Within r²SCAN+rVV10, magnesium oxide (100) with a Cu$_{3}$Au(100) overlayer is found to have a shortest distance across of 2.15 Å and an interface dipole of 1.98 eV. Within r²SCAN+rVV10, barium peroxide (110) with a c-BN(110) overlayer, coincidence cell 3 is found to have a work of separation of 0.942 J/m², a shortest distance across of 1.53 Å and an interface dipole of 3.29 eV. ErMg(110) on top of Sr$_{2}$GeSe$_{4}$(100) was studied in r²SCAN+rVV10 with HSE06 band edges (remark: this method failed a lab check: a barrier's change between two metals on one substrate; 4f levels left out), where its electron barrier equals 0.0459 eV and its hole barrier equals 2.59 eV. hafnium diselenide/molybdenum sulfide selenide bilayer was studied in HSE06 with r²SCAN's spin-orbit shift, where its calculated lower sheet's gap equals 1.94 eV and its calculated upper sheet's gap equals 1.13 eV. Within r²SCAN+rVV10, silicon carbide (110) (F-43m) with a nickel diantimonide (010) overlayer is found to have a shortest distance across of 2.11 Å and an interface dipole of -0.583 eV. a silica(100) (P4$_{1}$2$_{1}$2)/tetragonal barium titanate (110) heterostructure was studied in r²SCAN+rVV10 with HSE06 band edges, where its valence offset (film less substrate) equals -1.44 eV and its conduction offset (film less substrate) equals 2.83 eV. CaGa$_{2}$O$_{7}$Sb$_{2}$ in R32, rhombohedral was studied in r2SCAN, where its formation energy equals -1.99 eV per atom. Within r²SCAN+rVV10 with HSE06 band edges, a LiRhO$_{2}$(10-14)/niobium iron antimonide (110) heterostructure, coincidence cell 2 is found to have a valence offset (film less substrate) of -0.899 eV and a conduction offset (film less substrate) of 1.23 eV. Ag$_{3}$Sn(100) on top of aluminum carbide (0001) was studied in r²SCAN+rVV10 with HSE06 band edges (remark: this method failed a lab check: a barrier's change between two metals on one substrate), where its electron barrier equals 1.17 eV and its hole barrier equals 0.977 eV. Within r²SCAN+rVV10 with HSE06 band edges, a strontium bismuth tantalate (100)/sodium chloride (100) heterostructure is found to have a valence offset (film less substrate) of 0.354 eV and a conduction offset (film less substrate) of -2.60 eV. Within r²SCAN+rVV10, scandium monoselenide (100) with a HoMg(100) overlayer is found to have a work of separation of 1.86 J/m², a shortest distance across of 2.76 Å and a contact potential of -0.00703 eV. Within r²SCAN+rVV10 with HSE06 band edges, niobium diantimonide (10-1) on top of Ca$_{3}$SnO(100) (remark: this method failed a lab check: a barrier's change between two metals on one substrate) is found to have an electron barrier of 0.784 eV and a hole barrier of -0.544 eV. Within r²SCAN+rVV10 with HSE06 band edges, tungsten sulfoselenide/germanium selenide bilayer is found to have an electron barrier from the lower sheet into the upper of -0.785 eV. Within r²SCAN+rVV10, germanium diiodide/In2Se3-oct bilayer is found to have a binding energy of 11.4 meV/Å², a spacing of 3.63 Å and an interface dipole of -0.138 eV. Within r²SCAN+rVV10, Ag$_{3}$Sn(001) with a tantalum carbide (100) overlayer is found to have a work of separation of 1.40 J/m², a shortest distance across of 2.44 Å and a contact potential of -0.788 eV. As$_{4}$Si$_{2}$Sr$_{3}$ in C2/c, monoclinic was studied in r²SCAN+rVV10, where its shear modulus equals 33 GPa and its Young's modulus equals 81 GPa. orthorhombic barium titanate (010) with a zirconium digermanide (010) overlayer was studied in r²SCAN+rVV10, where its shortest distance across equals 1.97 Å and its interface dipole equals -0.0262 eV. Within r²SCAN+rVV10, Fm-3m Ag(100) on Fm-3m LiF(100), fit 2 is found to have a shortest distance across of 2.84 Å and an interface dipole of 0.803 eV. a W$_{3}$Sb/a-ZrO$_{2}$ stack was studied in r2SCAN (remark: a learned potential made the glass; this method failed a lab check: effective work function on HfO₂), where its effective work function equals 4.33 eV. sodium fluoride (100) with a zirconium nitride (100) overlayer was studied in r²SCAN+rVV10, where its shortest distance across equals 2.37 Å and its interface dipole equals 2.10 eV. Within r²SCAN+rVV10, tungsten sulfoselenide/platinum diselenide bilayer is found to have a binding energy of 16.0 meV/Å², a spacing of 3.40 Å and an interface dipole of -0.00934 eV. Within r2SCAN, Ni3FeS4 in P-43m is found to have a calculated band gap of 0.00 eV. boron carbide (010) with an iridium monosilicide (101) overlayer was studied in r²SCAN+rVV10 (remark: this method failed a lab check: work of separation), where its work of separation equals 3.44 J/m². Within r²SCAN+rVV10 with HSE06 band edges, an aluminum arsenide (110)/indium(I) bromide (110) heterostructure is found to have a valence offset (film less substrate) of 0.00202 eV and a conduction offset (film less substrate) of 0.676 eV.